First-principles data

Sc2Ag2CrW3O16 [P-4m2]; GGA-PBEsol; mean atomic volume 13.2 A^3/atom